Computed values

formula  space group  system  functional  surface energy [J/m2]
AgLiCl2  R-3m  (10-10) surface, 8.6 Å film  PET-MAD-S 1.6 (machine-learned potential)  0.37